Calculated properties

According to r²SCAN with HSE06 band edges, the niobium disilicide/In2AsP(110) interface (remark: this method failed a lab check: a barrier's change between two contacts on one III–V crystal; this method failed a lab check: a barrier's change between two nitrides or other such compounds on Si or Ge) has a Schottky barrier height for electrons of -0.188 eV and a Schottky barrier height for holes of 0.939 eV.

At the a dielectric-dependent hybrid + SOC level, the interface of silver niobate with sodium antimonate, coherently strained to (001)-oriented CaTiO3 shows an E_v(AgNbO3) - E_v(NaSbO3) of 2.06 eV, a calculated E_g(AgNbO3) of 1.93 eV and a calculated E_g(NaSbO3) of 3.93 eV.

At the r²SCAN+rVV10 level, P63/mmc C(0001) on Fm-3m DyH2(111) shows an ideal work of separation of 0.443 J m⁻², a shortest interatomic distance across the interface of 2.82 Å and a work function of C minus that of DyH2 of 1.26 eV.

According to HSE06 with r²SCAN's spin-orbit shift, tungsten diselenide/MoSSe bilayer has a calculated E_g(MoSSe) of 1.94 eV and a calculated E_g(WSe2) of 1.72 eV.

According to HSE06, rhombohedral CaHf2O6Zn in R-3 has a calculated E_g^dir of 5.94 eV and a calculated E_gap with SO coupling of 5.77 eV.

According to r²SCAN, orthorhombic C3Ga3Hf4Lu2 in Cmcm has a K_0 of 127 GPa.

According to r²SCAN+rVV10, Pna21 ZnSiN2(010) on F-43m AlP(110) has an ideal work of separation of 1.62 J m⁻², a shortest interatomic distance across the interface of 1.83 Å and an interface dipole potential step ΔV of -0.164 eV.

At the r²SCAN+rVV10 with HSE06 band edges level, potassium sulfide (110) [Fm-3m]/RbHoSe2(0001) [R-3m], lattice match 2 (remark: 4f levels left out) shows an E_v(K2S) - E_v(RbHoSe2) of -0.853 eV and an E_c(K2S) - E_c(RbHoSe2) of -0.0617 eV.

At the HSE06 + SOC level, the interface of InP0.5625As0.4375 with Al0.625In0.375As, coherently strained to (001)-oriented InP shows an E_c(Al0.625In0.375As) - E_c(InP0.5625As0.4375) of 0.607 eV, an E_v(InP0.5625As0.4375) - E_v(Al0.625In0.375As) of 0.107 eV, a calculated E_g(InP0.5625As0.4375) of 0.896 eV and a calculated E_g(Al0.625In0.375As) of 1.61 eV.

According to r²SCAN+rVV10 with HSE06 band edges, bismuth oxyselenide (101) [I4/mmm]/bismuth oxysulfide (011) [Pnnm] has an E_v(Bi2O2Se) - E_v(Bi2O2S) of 0.302 eV and an E_c(Bi2O2Se) - E_c(Bi2O2S) of -0.0865 eV.

At the r²SCAN+rVV10 level, Hg5Al2Te8 in I-4m2 shows a magnetization M of 0.0 Bohr magnetons per atom.

At the r²SCAN+rVV10 with HSE06 band edges level, BaAgP(10-12) [P63/mmc]/ZrCoBi(110) [F-43m] shows an E_v(BaAgP) - E_v(ZrCoBi) of 0.0513 eV and an E_c(BaAgP) - E_c(ZrCoBi) of -0.509 eV.

At the r²SCAN+rVV10 level, monolayer germanium monosulfide on an iridium oxide (110) electrode (remark: the sheet didn't stay whole) shows an unrelaxed W_sep of 2.91 J m⁻², an interlayer distance of 1.34 Å, a contact work function of 5.98 eV and a vacuum level (VL) shift due to the added sheet of -1.24 eV.

At the r²SCAN level, hexagonal GeNi3Ta2 in P63/mmc shows a shear elastic modulus of 120 GPa and a tensile modulus of 306 GPa.

At the r²SCAN with hybrid band edges level, an amorphous Si0.9Al0.1O1.95 gate dielectric on gallium nitride (remark: a learned potential made the glass) shows an E_v(GaN) - E_v(Si0.9Al0.1O1.95) of 1.80 eV.

At the r²SCAN+rVV10 with HSE06 band edges level, strontium oxide (100) [Fm-3m]/BiAlO3(11-20) [R3c] shows an E_v(SrO) - E_v(BiAlO3) of 0.162 eV and an E_c(SrO) - E_c(BiAlO3) of 1.26 eV.

At the r²SCAN+rVV10 level, C2/c Lu2SiO5(10-1) on F-43m GaSb(110) shows an ideal work of separation of 0.338 J m⁻², a shortest interatomic distance across the interface of 2.04 Å and an interface dipole potential step ΔV of -0.331 eV.

According to r²SCAN, trigonal Cu2S4SiSr in P3121 has a magnetization M of 0.0 Bohr magnetons per atom.

According to r²SCAN+rVV10, Zr-terminated calcium zirconate (010) covered by niobium(110) has an interfacial distance of 2.10 Å.

According to r²SCAN+rVV10, Ba5Sb4(100) [Cmce]/barium hydride bromide (001) [P4/nmm], lattice match 2 has an ideal work of separation of 0.447 J m⁻², a shortest interatomic distance across the interface of 3.40 Å and an interface dipole potential step ΔV of 0.412 eV.

At the r²SCAN+rVV10 level, dizirconium silicide (101) [I4/mcm]/strontium dialuminate (110) [C2/c] (remark: this method failed a lab check: work of separation) shows an ideal work of separation of 2.11 J m⁻².

According to r²SCAN+rVV10, SrSn2As2(0001) [R-3m]/zinc monoantimonide (100) [Pbca] has a shortest interatomic distance across the interface of 3.20 Å and an interface dipole potential step ΔV of -0.337 eV.

According to r²SCAN+rVV10 with HSE06 band edges, tin diselenide (0001) [P-3m1]/BaTiSi3O9(0001) [P-6c2] has an E_v(SnSe2) - E_v(BaTiSi3O9) of 1.73 eV and an E_c(SnSe2) - E_c(BaTiSi3O9) of -2.07 eV.

According to r²SCAN+rVV10, germanium dioxide (100) [P42/mnm]/HgCdTe2(100) [P-4m2] [zincblende (110)] has an ideal work of separation of 0.329 J m⁻², a shortest interatomic distance across the interface of 2.50 Å and an interface dipole potential step ΔV of 0.685 eV.